DFT results

ordered GdMg₁.₅Cd₀.₅ (P6₃/mmc) / r²SCAN / volume: 25.6 Å³ per atom
palladium nitrate (P2₁/c) / r2SCAN+rVV10 / bulk modulus: 33 GPa